[LDA + Kubo-Greenwood on PBEsol geometries] copper dialuminide (I4/mcm, no. 140), silver atoms randomly occupying aluminum lattice sites, 2.9 defects per 100 lattice sites, i.e. 4% of the Al sublattice, static lattice, directionally averaged: electrical resistivity in the T → 0 limit = 8.2 uOhm cm, concentration-normalised residual resistivity of the defects = 2.9 μΩ cm per % of sites
[LDA + Kubo-Greenwood on PBEsol geometries] Al3Sc (Pm-3m), randomly placed Ir atoms on Al sites, 2.9 per 100 lattice sites, or 4% of the Al sites, atoms at rest, averaged over directions: electrical resistivity in the T → 0 limit = 52.3 uOhm cm, concentration-normalised residual resistivity of the defects = 18 μΩ cm per % of sites
[r²SCAN + Kubo-Greenwood on PBEsol geometries] Ta (Im-3m), randomly placed Ru atoms on Ta sites, 6.0 per 100 lattice sites, atoms at rest, averaged over directions: electrical resistivity in the T → 0 limit = 9.7 uOhm cm, concentration-normalised residual resistivity of the defects = 1.6 μΩ cm per % of sites